First-principles data

We ran r2SCAN+rVV10 on (Ca, Si)-codoped w-AlN with Ca on 16.7% and Si on 16.7% of cation sites (uniform switching path through layered-hexagonal, (0001) film, ε_biax = -3%, one quasirandom Al32Ca8Si8N48 cell) and found that its V/N_cation at the transition state is 22.21 Å3, its saddle-point c/a ratio is 1.747 and its calculated bandgap energy (at the transition state) is 1.82 eV. When rock salt ZnO with Se on 4.17% of the anion sites (supercell of Zn48O46Se2, σ_ij = 0 for all components) is calculated with r2SCAN+rVV10, the volume per cation is 20.01 Å3. We ran r2SCAN+rVV10 on HfO2 in the polar orthorhombic (Pca2₁) phase with anion-site N (3.12%) and compensating vacancies on 1.56% of the O sites ((001) film strained -2% biaxially, Hf32O61N2 model cell, polarization reversed uniformly by way of the tetragonal structure) and found that its V/N_cation at the transition state is 32.25 Å3 and its calculated bandgap energy (at the transition state) is 4.11 eV. When La,Sc-codoped t-ZrO2 (P42/nmc) with 3.12% La and 3.12% Sc on the cation sublattice and 1.56% of O sites vacant for charge compensation (zero stress, one Zr30LaScO63 special quasirandom structure (SQS)) is calculated with r2SCAN+rVV10, the volume per cation is 33.84 Å3. We ran r2SCAN+rVV10 on Lu-doped antipolar orthorhombic Pbca Hf0.5Zr0.5O2 with 6.25% Lu on the cation sites and 1.56% charge-compensating O vacancies on the O sites (epitaxially strained to the (111) plane of the polar phase at -2% biaxial strain, in its own lowest-energy orientation, single Hf15Zr15Lu2O63 SQS) and found that its volume per cation is 32.81 Å3 and its σ_in-plane, mean (+ tensile, − compressive) is -8.0 GPa. When (Mg, Si)-codoped w-AlN with Mg on 16.7% and Si on 16.7% of cation sites (uniform switching path through layered-hexagonal, (0001) film, ε_biax = -3%, one quasirandom Al32Mg8Si8N48 cell) is calculated with r2SCAN+rVV10, the V/N_cation at the transition state is 19.40 Å3, the saddle-point c/a ratio is 1.622 and the calculated bandgap energy (at the transition state) is 3.35 eV. We ran r2SCAN+rVV10 on wurtzite AlN with Zn on 16.7% of the cation sites and Zr on 16.7% of the cation sites ((0001) film at -3% biaxial strain, one quasi-random Al32Zn8Zr8N48 cell, lowest unconstrained path found for polarization reversal in 48 formula units) and found that its V/N_cation at the transition state is 22.40 Å3, its saddle-point c/a ratio is 1.697 and its calculated bandgap energy (at the transition state) is 2.50 eV. When Gd-doped polar orthorhombic HfO2 (Pca2₁) with Gd on 6.25% of cation sites and charge-compensating vacancies on 1.56% of O sites ((111) film, 0% biaxial strain, Hf30Gd2O63 SQS cell, homogeneous polarization switching via the tetragonal phase) is calculated with r2SCAN+rVV10 (remark: the tetragonal structure is distorted; 4f levels left out), the V/N_cation at the transition state is 33.68 Å3 and the calculated bandgap energy (at the transition state) is 4.70 eV. We ran r2SCAN+rVV10 on antipolar orthorhombic (Pbca) Hf0.5Zr0.5O2 with Ba on 3.12% of the cation sites and compensating vacancies on 1.56% of the O sites (clamped to the polar phase's (111) plane at +1% biaxial strain, in its own lowest orientation, one quasi-random Zr16Hf15BaO63 cell) and found that its volume per cation is 34.21 Å3 and its σ_in-plane, mean (+ tensile, − compressive) is 4.6 GPa. When polar orthorhombic Hf0.5Zr0.5O2 (space group Pca2_1) with 6.25% of the cations replaced by Sr and 12.5% by Nb (zero stress, single Hf13Zr13Nb4Sr2O64 SQS, lowest-energy unconstrained switching path found, 32 f.u. reversed) is calculated with r2SCAN+rVV10, the V/N_cation at the transition state is 34.06 Å3 and the calculated bandgap energy (at the transition state) is 3.50 eV. We ran r2SCAN+rVV10 on HfO2 in the polar orthorhombic phase (space group Pca2_1, No. 29) with uncompensated V_O on 1.56% of O sites ((001) film at 0% biaxial strain, Hf32O63 cell, lowest unconstrained path found for polarization reversal in 32 formula units) and found that its V/N_cation at the transition state is 33.03 Å3 and its calculated bandgap energy (at the transition state) is 2.28 eV. When Nd-doped antipolar orthorhombic Pbca ZrO2 with 6.25% Nd on the cation sites and 1.56% charge-compensating O vacancies on the O sites (epitaxially strained to the (001) plane of the polar phase at -2% biaxial strain, in its own lowest-energy orientation, single Zr30Nd2O63 SQS) is calculated with r2SCAN+rVV10, the volume per cation is 34.21 Å3 and the σ_in-plane, mean (+ tensile, − compressive) is 0.0 GPa. We ran r2SCAN+rVV10 on (Mg, Ge)-codoped w-AlN with Mg on 4.17% and Ge on 4.17% of cation sites (zero pressure, single Al44Mg2Ge2N48 SQS realization, uniform (no nucleation or domain walls) switching through the layered hexagonal structure) and found that its V/N_cation at the transition state is 19.77 Å3, its saddle-point c/a ratio is 1.300 and its calculated bandgap energy (at the transition state) is 3.28 eV. When titanium-doped HfO2 in the polar Pca2_1 phase, Ti on 12.5% of cation sites (+2% biaxially strained (001) film, disorder represented by a single Hf28Ti4O64 SQS, concerted polarization flip via Pbcm as the oxygens pass between cations from one side of their plane to the other) is calculated with r2SCAN+rVV10, the V/N_cation at the transition state is 32.50 Å3 and the calculated bandgap energy (at the transition state) is 3.10 eV. When wurtzite AlN doped with 33.3% Y on the cation sites (uniform switching path through layered-hexagonal, (0001) film, ε_biax = 0%, one quasirandom Al32Y16N48 cell) is calculated with r2SCAN+rVV10, the V/N_cation at the transition state is 23.81 Å3, the saddle-point c/a ratio is 1.468 and the calculated bandgap energy (at the transition state) is 2.10 eV. When rock salt Zn0.67Mg0.33O with S on 4.17% of the anion sites (zero stress, one Zn32Mg16O46S2 special quasirandom structure (SQS)) is calculated with r2SCAN+rVV10, the volume per cation is 19.55 Å3.